DFT results

crystal; symmetry; system; method; remark; result
Zr5Cu2Al; I4/mmm; (100) surface, 4.3 Å film; GGA-PBEsol; -; surface energy 1.66 J m-2
SrZnBiF; P4/nmm, tetragonal; Ge_Bi, substitution level 1/8; r²SCAN; -; substitution energy 0.05 eV
ScZr8(10-10) surface; P6/mmm, hexagonal; 7.4 Å thick film; r²SCAN; -; surface energy 2.01 J m-2
BaSc2ZrO6; Pmn2_1, orthorhombic; La_Ba, substitution level 1/4; SCAN+rVV10; doubtful: it includes the strain energy of another functional's geometry; substitution energy 0.22 eV
Pt9CuSn2; P4/mmm, tetragonal; Pd_Pt (site 4 of 4), substitution level 1/18; r²SCAN; -; "lattice parameter a 3.976 angstrom; c-axis length 11.89 angstrom; mean dopant-site bond length (CN = 12) 2.791 angstrom; change in cell volume per atom -0.075 %"
GaVO4; C2/m, monoclinic; -; PET-MAD-S 1.6+D3(BJ) (machine-learned potential); -; lowest zone-center optical phonon frequency (negative if imaginary) 87.71 cm⁻¹
ordered Mg0.5Zn1.5RhSi; P3m1, trigonal; -; r²SCAN; -; N(E) within ~0.4 eV of EF 0.191 states/eV per atom
CaCu2Ge; P63/mmc; (10-10) surface, 7.1 Å film; HSE06; -; electron work function 3.22 eV